Calculated properties

We ran HSE06 on r2SCAN geometries on an O atom (neighbours Ga at 1.89 Å (which has 4 O), Ga at 1.92 Å (4 O), Ga at 1.94 Å (4 O); 2.19 Å from the defect) at an O vacancy (charge +2; the missing O was bonded to 3 Ga; nearest metals Ga at 1.7 Å, Ga at 1.9 Å, Ga at 2.5 Å, Ga at 3.3 Å and Zn at 3.3 Å) in amorphous gallium zinc oxide with an atomic Ga:Zn ratio of 2:1 (remark: such values missed their lab check; a learned potential made the glass; includes a lasting rearrangement of the glass) and found that its quadrupole coupling C_Q of ¹⁷O is 6.33 MHz and its field-gradient asymmetry η is 0.33. When CH3CH(CH)NCHCNC(CH3)CH3 adsorbed on Co/Si-terminated CoSi2(110) is calculated with RPBE//rev-vdW-DF2 (remark: the same calculation in rev-vdW-DF2 missed its lab check), the formation energy (against CH4(g), NH3(g) and H2(g)) is 10.41 eV. We ran harmonic transition-state theory on rev-vdW-DF2 on the reaction Mo(C6H6)2* → Mo(cyclo[CCHCHCHCHCH])(C6H6)* + H* on Si-terminated tetragonal MoSi2(112) (remark: this method missed its lab check on barriers; the barrier may be too low, as DFT didn't follow the whole path; the barrier may be far too high, as the top wasn't joined to the reactant; no saddle, as the path falls straight to the products) and found that its log10 of the forward rate constant in s⁻¹ (200 °C) is 7.8, its log10 of the forward rate constant in s⁻¹ (300 °C) is 8.7, its log10 of the forward rate constant in s⁻¹ (400 °C) is 9.3, its log10 of the backward rate constant in s⁻¹ (300 °C, per site at unit coverages) is -10.5 and its log10 of the reaction probability per collision from the gas (300 °C) is -0.3. We ran PBEsol ΔSCF on r2SCAN geometries on Ge on Al's site next to La on Al's site in α-Al2O3 (space group R-3c) (charge +1, atom: O with 2 Al at 1.85 to 1.90 Å, 1 Ge at 1.93 Å and 1 La at 2.53 Å, 1.9 Å from the defect) (remark: such values missed their lab check) and found that its core-level O 1s binding-energy shift (relative to the perfect crystal) is 0.21 eV. When the point defect S_i in AlNi3 (space group Pm-3m) (H2S and H2 partial pressures of 1 bar each, compound formation neglected) is calculated with r2SCAN+rVV10 on rescaled r2SCAN geometries (remark: not checked against measurements; run without spin, though r2SCAN would give the crystal moments), the log10 of the solubility in S atoms per host atom (100 °C) is -21.7, the log10 of the solubility in S atoms per host atom (400 °C) is -13.7 and the log10 of the solubility in S atoms per host atom (800 °C) is -9.9. When Ir replacing Ag at the coherent twin interface with (111) twin plane in Ag (space group Fm-3m) (with respect to the same site in the bulk) is calculated with r2SCAN (VASP) (remark: not checked against measurements), the site energy (0.0 Å from the fault's middle, in hexagonal stacking) is 0.029 eV, the site energy (2.4 Å from the fault's middle, in cubic stacking) is 0.019 eV and the site energy (4.8 Å from the fault's middle, in cubic stacking) is 0.000 eV. We ran rev-vdW-DF2 on an ordered monolayer of the carboxylic acid C7H5F9O2 (R-COOH → RCOO* + H*, R = 1H,1H,2H,2H-perfluorohexyl, H* on a surface anion) on uncovered (110) surface of TiO2 with the rutile structure (molecular coverage 2.61 nm⁻², 1 per periodic cell) (remark: this kind of calculation missed its lab check; sensitive to the slab's thickness) and found that its monolayer thickness (from the uncoated surface's top atom to the molecules', not counting H) is 6.9 Å. When B_Ga at a c-type screw threading dislocation in GaN (space group P63mc) (b = [0001], u = [0001], lowest-energy core of those found, linear defect density 1/(10.4 Å)) is calculated with r²SCAN, the distance from B to its nearest atom (at the core, charge +2) is 1.42 Å, the Löwdin charge of B (at the core, charge +2) is 0.28 e, the distance of its best site from the core's centre (charge +2) is 1.3 Å and the excess Voronoi volume of its best site in the clean core (charge +2) is 9.0 %. When Si3H8* → SiH3SiH2SiH2* + H*, Co/Si-terminated CoSi(100), 3.2 Me-amd nm⁻² precoverage (1.56 nm² cell, Me-amd: N,N'-dimethylacetamidinate) is calculated with harmonic transition-state theory on optB88-vdW//rev-vdW-DF2 (remark: the same calculation in rev-vdW-DF2 missed its lab check on clean surfaces' barriers; the layer has a lower arrangement that the search missed), the log10 of the reaction probability per collision from the gas (300 °C, if the layer doesn't block it) is -2.5. We ran r2SCAN on HSE06 geometries on the Mg_Ga–Mg_Ga pair in zinc-blende GaP (charge -1, spin 1/2, about C2v symmetry, nucleus: P with 3 Ga at 2.33 to 2.35 Å and 1 Mg at 2.48 Å, 3.89 Å from the atom with the most spin, mean of 2 alike) (remark: probably depends on the cell's size) and found that its net spin on the atom (in its Voronoi cell) is 0.082 electrons. When acid hydrolysis of the Ge–O bond in Ge(OH)3-OSiH3 (a cluster model of SiGe oxide) with aqueous H3O⁺ (with 2 extra explicit water molecules and 1 M etchant, via an associative route) is calculated with LC-ωPBE-D3(BJ)/SMD//B3LYP-D4 (remark: this method missed its lab check; probably too high, as the hydronium must stay beside the bond), the Gibbs energy of the reactant complex relative to the separated reactants (25 °C) is 26.8 kJ/mol, the Gibbs energy of the first intermediate relative to the separated reactants (adduct, 25 °C) is 45.8 kJ/mol, the Gibbs energy of the second transition state relative to the separated reactants (H transfer, 25 °C) is 61.6 kJ/mol, the Gibbs energy of the second intermediate relative to the separated reactants (adduct, 25 °C) is 48.3 kJ/mol, the Gibbs energy of the third transition state relative to the separated reactants (Ge-O breaks and H transfer, 25 °C) is 54.8 kJ/mol and the Gibbs energy of the product complex relative to the separated reactants (25 °C) is 42.2 kJ/mol. When one Kr atom in Ga2O3 (amorphous) is calculated with transition-state theory on PBE0-D3(BJ) on r2SCAN+rVV10 geometries (remark: not checked against measurements; a learned potential made the glass; uncertain by an order of magnitude or more; a real film may be far more permeable; in some cells a lower path may be missing, or the barrier is only a lower bound for its path), the log10 of the permeability in mol/(m s Pa) (dilute gas, 25 °C, median over 5 cells) is -95.6, the log10 of the permeability in mol/(m s Pa) (dilute gas, 200 °C, median over 5 cells) is -65.6 and the log10 of the permeability in mol/(m s Pa) (dilute gas, 400 °C, median over 5 cells) is -50.4. When one CO2 molecule in amorphous TiSi2O6 (at one cell's bottleneck, in a ring of 3 Ti, 5 Si and 8 O atoms, centred 2.22 Å from the nearest atom of the undisturbed glass, closest contact O to O 2.50 Å) is calculated with transition-state theory on r2SCAN+rVV10 (remark: not checked against measurements; a learned potential made the glass; bonds of the glass change; for the intact gas, which may also react with the glass; counted from a lower form of the glass; uncertain by an order of magnitude or more; a real film may be far more permeable), the log10 of the permeability in mol/(m s Pa) (that cell's, dilute gas, 200 °C) is -28.1, the log10 of the permeability in mol/(m s Pa) (that cell's, dilute gas, 400 °C) is -24.3 and the log10 of the permeability in mol/(m s Pa) (that cell's, dilute gas, 900 °C) is -20.5. We ran DD-r2SCAN + one-dimensional multiphonon theory with HSE06 coupling on the point defect Mn_Si in 3C-SiC (space group F-43m) (spin-polarized, total moment 2 μB at charge state +1 and 3 μB at charge state 0) (remark: other routes probably dominate; such values missed their lab check badly, and real capture can be far faster) and found that its direct multiphonon capture cross-section at 300 K (hole capture at charge 0) is 8.6e-20 cm². We ran ωB97M-V/SMD//B3LYP-D4 on the aqueous cleavage of the In-O bond of In(OH)2(H2O)-OGa(OH)2(H2O) (a cluster model of an oxide of In, Ga, Zn or Sn, such as IGZO or ITO) by H2O2 (keeping its O-O bond) (explicit solvation by 3 further H2O, 1 mol dm⁻³ etchant, mechanism in which the metal first coordinates the new ligand) (remark: this method missed its lab check; includes the metal's uptake of water; the metal may hold too few waters; forms with a further bridge, which can be much lower, were left out) and found that its Gibbs energy of the product complex relative to the separated reactants (25 °C) is -25.7 kJ/mol. We ran r2SCAN-D4//ωB97X-D3(BJ) on gaseous Cu(acac)(thf) (name: (acetylacetonato)(tetrahydrofuran)copper) (remark: not checked against measurements) and found that its adiabatic ionization energy is 5.96 eV. When the band of the bend of OH bonded to Hf and Si (mixed with the Si-O stretch of OH bonded to Si; bend of OH bonded to Si; the higher in wavenumber of 2 such; 2 modes per cell) at the reacting site before the step Hf-O-H* + ZnEt2 → Hf-O-ZnEt* + C2H6 (earlier: HfCl4 binds at O-H and loses Cl as HCl, then H2O replaces the grafted group's Cl with OH, releasing HCl (three times)) on low-cristobalite SiO2(101) (single-silanol coverage: 4.9 nm⁻²) (1.6 nm² per periodic cell) is calculated with PBEsol (remark: not checked against measurements), the infrared intensity (per cell, field normal to the surface) is 240 km/mol. When a gain peak (mostly the O-H stretch of hydrogen-bonded OH bonded to two Hf; the lower in wavenumber of 2 such) in the infrared difference spectrum (after less before, reacting groups only, field normal to the surface, 20 cm-1 line width) of the step O-HfCl3* + H2O → O-HfCl2(OH)* + HCl (earlier: HfCl4 binds at O-H and loses Cl as HCl) on a-HfO2 (6.7 OH/nm²) (1.2 nm² per periodic cell) is calculated with r2SCAN+rVV10 (remark: such values missed their lab check in r2SCAN+rVV10; one small patch, and a learned potential made the glass; the product may have lower forms), the harmonic wavenumber is 2587 cm-1. We ran rev-vdW-DF2 on the reaction HI* → H* + I* on Ir(111) precovered with 2.5 Me-amd per nm² (1.61 nm² cell, Me-amd: N,N'-dimethylacetamidinate) (remark: not checked against measurements) and found that its reaction energy (each species adsorbed separately) is -1.71 eV. When an additional molybdenum atom in the amorphous Sc2O3 matrix (net charge +1, Fermi energy at midgap, cell average over ground-state sites) is calculated with r²SCAN (remark: not checked against measurements; a learned potential made the glass; charge or spin leaves the guest in some cells), the solution energy (against bulk Mo) is 2.49 eV and the solution energy (against a free Mo atom) is -3.12 eV. When a Zn atom (neighbours O at 2.01, 2.05 and 2.13 Å; H at 1.64 Å; nearest metal Zn at 2.79 Å; 1.64 Å from the defect) at an O vacancy with one H 2.3 Å away (charge 0; as H on metal; the missing O was bonded to 1 In and 3 Zn; the metals nearest to the vacant site are Zn at 1.7 Å, Zn at 1.8 Å, Zn at 1.8 Å, In at 2.3 Å and Ga at 3.6 Å) in non-crystalline In–Ga–Zn oxide with [In]:[Ga]:[Zn] = 1:1:4 is calculated with HSE06 on r2SCAN geometries (remark: not checked against measurements; a learned potential made the glass; it may ionize in a larger cell; the isotropic part lacks core polarization; this form is never the stable one in HSE06), the isotropic ⁶⁷Zn hyperfine coupling is -18.8 MHz, the principal ⁶⁷Zn hyperfine value (smallest in size) is -12.6 MHz, the principal ⁶⁷Zn hyperfine value (middle in size) is -19.8 MHz and the principal ⁶⁷Zn hyperfine value (largest in size) is -23.9 MHz. We ran transition-state theory with Eckart tunneling on ωB97M-V//ωB97X-D3(BJ) on the homogeneous gas-phase protolytic reaction between WCl5 and H2O2 producing W(OOH)Cl4 and HCl (remark: this method missed its lab check on rates; strong spin-orbit coupling is left out) and found that its log10 of the reaction probability per collision (100 °C, high-pressure limit) is -6.7, its log10 of the reaction probability per collision (200 °C, high-pressure limit) is -6.3, its log10 of the reaction probability per collision (300 °C, high-pressure limit) is -6.0 and its log10 of the reaction probability per collision (400 °C, high-pressure limit) is -5.8. When polar orthorhombic (Pca21) ZrO2 with Sr on 6.25% of the cation sites and Ta on 12.5% of the cation sites (stress-free, one quasi-random Zr26Ta4Sr2O64 cell, uniform polarization reversal with oxygen crossing the cation planes, through Pbcm) is calculated with HSE06 on r2SCAN+rVV10 geometries, the computed band gap (at the transition state) is 4.7 eV. We ran PBEsol on r2SCAN+rVV10 geometries on a shorted metal-ferroelectric-metal structure of Pca2_1 Hf0.5Zr0.5O2(111) with Ru(0001) as top and bottom electrodes (6 cation planes thick, ordered alloy, hcp Ru strained to the oxide's in-plane lattice, abrupt single-domain model, P relative to fluorite (cubic), top Ru electrode with its interface plane replaced by W, P away from the top interface) (remark: not checked against measurements) and found that its out-of-plane electric field in the film (negative if it opposes the polarization) is 3.0 MV/cm. When the Y_Zr–H_i pair in m-ZrO2 (charge 0, atom: O with 1 H at 0.98 Å, 2 Zr at 2.17 to 2.27 Å, 1 Y at 2.27 Å and 1 O at 2.58 Å, 1.0 Å from the defect) is calculated with r2SCAN ΔSCF (remark: such values missed their lab check), the core-level O 1s binding-energy shift (relative to the same site in the perfect crystal) is 2.08 eV, the core-level O 1s binding-energy shift (relative to the mean over O's sites in the perfect crystal) is 1.86 eV, the initial-state part of the O 1s shift (relative to the same site in the perfect crystal) is 1.23 eV and the final-state (screening) part of the O 1s shift (relative to the same site in the perfect crystal) is 0.85 eV. When an O atom (bonded to 1 In, 1 Ga and 1 Zn; 2.65 Å from the defect) at an O vacancy (charge 0; the missing O was bonded to 2 In, 1 Ga and 1 Zn; nearest metals Zn at 1.7 Å, Ga at 2.0 Å, In at 2.4 Å, In at 2.6 Å and Ga at 3.2 Å) in non-crystalline In–Ga–Zn oxide with [In]:[Ga]:[Zn] = 4:1:1 is calculated with r²SCAN (remark: such values missed their lab check; a learned potential made the glass), the quadrupole coupling C_Q of ¹⁷O is 5.67 MHz and the field-gradient asymmetry η is 0.48. When the splitting of adsorbed HfBr4 into adsorbed HfBr3 and one bromine adatom on the silicon-terminated (210) face of HfSi (axis lengths b < c < a) is calculated with optB88-vdW//rev-vdW-DF2 (remark: the same calculation in rev-vdW-DF2 missed its lab check), the activation barrier from the adsorbed reactant is 0.41 eV and the energy of the transition state relative to the gas-phase reactant is -2.40 eV. We ran r2SCAN+rVV10 on the band of the antisymmetric Si-O stretch of O bonded to Ga and Si (mixed with the Ga-O stretch of O bonded to Ga and Si; one mode per cell) at the reacting site after the step O-H* + O-SiH2(NHtBu)* → (O)2SiH2* + tBuNH2 (earlier: SiH2(NHtBu)2 binds at O-H and loses NHtBu as tBuNH2) on a-InGaZnO4 (6.9 OH/nm²) (1.2 nm² per periodic cell) (remark: such values missed their lab check in r2SCAN+rVV10; one small patch, and a learned potential made the glass; the product may have lower forms) and found that its harmonic wavenumber is 979 cm-1 and its harmonic wavenumber with D in place of H is 968 cm-1. We ran harmonic transition-state theory on optB88-vdW//rev-vdW-DF2 on the reaction Rh(acac)(cod)* → Rh(cyclo[CCH2CH2CHCHCH2CH2CH])(acac)* + H* on Rh(211) precovered with 11.2 H per nm² (1.78 nm² cell, acac: acetylacetonate, cod: 1,5-cyclooctadiene) (remark: the same calculation in rev-vdW-DF2 missed its lab check on clean surfaces' barriers; may be too fast, as any rise to the separated fragments isn't counted) and found that its log10 of the forward rate constant in s⁻¹ (200 °C) is 12.6, its log10 of the forward rate constant in s⁻¹ (300 °C) is 12.8, its log10 of the forward rate constant in s⁻¹ (400 °C) is 12.8 and its log10 of the reaction probability per collision from the gas (300 °C, if the layer doesn't block it) is 0.0. When the ligand-exchange equilibrium [Zr(OH)2(H2O)6]²⁺ + C6H6O3 ⇌ [Zr(C6H5O3)(OH)(H2O)4]²⁺ + 3 H2O in water (ligand, in any protonation state: maltolate) is calculated with LC-ωPBE-D3(BJ)/SMD//B3LYP-D4 with no outer waters (remark: not checked against measurements, and ωB97M-V/SMD's mean absolute error on binding constants is 9.3 log units), the log10 of the equilibrium constant at 25 °C is 12.8. We ran HSE06 on r2SCAN geometries on an O atom (bonded to 1 Ga and 3 Zn; 3.04 Å from the defect) at interstitial H (charge -1; as H on metal; nearest metals Zn at 1.6 Å, Zn at 1.7 Å, Zn at 2.0 Å, Zn at 2.7 Å and Zn at 3.4 Å) in amorphous gallium zinc oxide with an atomic Ga:Zn ratio of 1:2 (remark: such values missed their lab check; a learned potential made the glass; usually not the lowest form at this charge) and found that its quadrupole coupling C_Q of ¹⁷O is -3.61 MHz. We ran B3LYP-D4/C-PCM on the Si(NH2)2(OH)-N(SiH3)2 cluster (model of silicon nitride) at the second transition state of aqueous Si-N cleavage by HF with H3PO4 (3 further explicit waters, etchant at 1 mol/L, its parts already together, associative path; at this point: 2 H transfers) and found that its Si-N distance (bond to the leaving group) is 1.744 Å and its magnitude of the imaginary frequency is 906 cm-1.